Simulation summary

Within PET-OMat-S (machine-learned potential), AlWN$_2$ (P$\bar{3}$m1, no. 164) is found to have a min. optical phonon freq. at Γ (imag. as negative) of 205.2 cm⁻¹.

Within r2SCAN, rubidium hexafluoroplatinate(IV) (P$\bar{3}$m1, no. 164) (+0.75% shear strain between [11-20] and [1-100]) is found to have a min. optical phonon freq. at Γ (imag. as negative) of 75.89 cm⁻¹, an ε$_∞$ (isotropic average) of 2.370 and an orientationally averaged refractive index in the long-wavelength limit of 1.540. Experimentally, unstrained Rb2PtF6 (P-3m1) has a refractive index of 1.508 (single crystal, least principal value).

zirconium(IV) sulfide (P$\bar{3}$m1, no. 164) (-2.25% biaxial strain in the (0001) plane, other dimensions held) was studied in PBE+D3(BJ), where its min. optical phonon freq. at Γ (imag. as negative) equals 159.4 cm⁻¹ and its ε$_∞$ (isotropic average) equals 11.38. Measurements on unstrained ZrS2 (CdI2 type, P-3m1) find an electronic permittivity of 9.23 (in the basal plane, 298 K, infrared reflectance).

HfTa$_4$W$_2$C$_7$ (R3m, no. 160) was studied in PET-OMat-S (machine-learned potential), where its min. optical phonon freq. at Γ (imag. as negative) equals 60.57 cm⁻¹.

Within MACE-MPA-0 (machine-learned potential), Mn$_2$Fe$_2$N (Cmmm, no. 65) is found to have a min. optical phonon freq. at Γ (imag. as negative) of 17.92 cm⁻¹.

Within MACE-MPA-0 (machine-learned potential), SrSc$_2$ZrO$_6$ (Pmc2$_1$, no. 26) is found to have a min. optical phonon freq. at Γ (imag. as negative) of 99.97 cm⁻¹.

TiSiC$_2$ (P3m1, no. 156) (+1% uniaxial strain along [0001]) was studied in PBE, where its min. optical phonon freq. at Γ (imag. as negative) equals 193.6 cm⁻¹.

RuNi (P4/mmm, no. 123) was studied in PBEsol, where its min. optical phonon freq. at Γ (imag. as negative) equals 186.1 cm⁻¹.

Within MACE-MPA-0 (machine-learned potential), ordered W$_{0.75}$Mo$_{0.25}$O$_3$ (P4, no. 75) (-0.75% biaxial strain in the (001) plane) is found to have a min. optical phonon freq. at Γ (imag. as negative) of -74.70 cm⁻¹.

1T-hafnium(IV) selenide (-3% biaxial strain in the (0001) plane) was studied in PET-OMat-S+D3(BJ) (machine-learned potential), where its min. optical phonon freq. at Γ (imag. as negative) equals 92.23 cm⁻¹.

Within PBEsol, PbFCl-type PbFBr (on the lattice of PbFCl) is found to have a min. optical phonon freq. at Γ (imag. as negative) of 53.94 cm⁻¹, an ε$_∞$ (isotropic average) of 5.857 and an orientationally averaged refractive index in the long-wavelength limit of 2.420.

Within optB88-vdW, AuAlTeSe (Pmm2) is found to have a min. optical phonon freq. at Γ (imag. as negative) of -102.0 cm⁻¹.

HfTaSi$_3$Ge (Cm, no. 8) was studied in PET-OMat-S (machine-learned potential), where its min. optical phonon freq. at Γ (imag. as negative) equals 61.26 cm⁻¹.

ordered W$_{0.5}$Mo$_{0.5}$N (Pmm2, no. 25) (+2% biaxial strain in the (001) plane) was studied in PET-OMAD-S (machine-learned potential), where its min. optical phonon freq. at Γ (imag. as negative) equals 129.7 cm⁻¹.

Sn$_3$S$_2$Se (P$\bar{3}$m1, no. 164) was studied in PET-OMAD-S (machine-learned potential), where its min. optical phonon freq. at Γ (imag. as negative) equals 35.19 cm⁻¹.

Mg$_2$CaCl$_6$ (C2/m, no. 12) was studied in PBE+D3(BJ), where its min. optical phonon freq. at Γ (imag. as negative) equals 58.05 cm⁻¹, its ε$_∞$ (isotropic average) equals 2.862 and its orientationally averaged refractive index in the long-wavelength limit equals 1.692.

Within PBE, Li$_3$AgCl$_3$Br (I4mm, no. 107) (+2% uniaxial strain along [110], other dimensions held) is found to have a min. optical phonon freq. at Γ (imag. as negative) of 42.95 cm⁻¹ and an ε$_∞$ (isotropic average) of 3.328.

Within MACE-MPA-0 (machine-learned potential), EuGe2-type CaSi2 (P-3m1) (-1.5% biaxial strain in the (11-20) plane) is found to have a min. optical phonon freq. at Γ (imag. as negative) of 179.2 cm⁻¹.

Within EAM (force field), FePtNi$_6$ (P4/mmm, no. 123) is found to have a min. optical phonon freq. at Γ (imag. as negative) of 117.2 cm⁻¹.

ordered Hf$_{0.5}$Zr$_{0.5}$ (P$\bar{6}$m2, no. 187) (-4.5% biaxial strain in the (0001) plane, other dimensions held) was studied in PET-OMAD-S (machine-learned potential), where its min. optical phonon freq. at Γ (imag. as negative) equals 37.38 cm⁻¹.

Within PBEsol, rock-salt PbTe (Fm-3m) (-1.2% uniaxial strain along [001]) is found to have a min. optical phonon freq. at Γ (imag. as negative) of 42.04 cm⁻¹.

BiRuO$_3$ (R3c, no. 161) was studied in CHGNet 0.3.0 (machine-learned potential) (remark: doubtful: it relaxed to a cell whose proportions differ from the given one's by over 8%), where its min. optical phonon freq. at Γ (imag. as negative) equals 66.11 cm⁻¹.

B2 NiAl (Pm-3m) (+1.2% uniaxial strain along [001]) was studied in PBE, where its min. optical phonon freq. at Γ (imag. as negative) equals 295.3 cm⁻¹.

Within PET-MAD-S 1.6 (machine-learned potential), Hf4C3Si (P63/mmc) is found to have a min. optical phonon freq. at Γ (imag. as negative) of 38.33 cm⁻¹.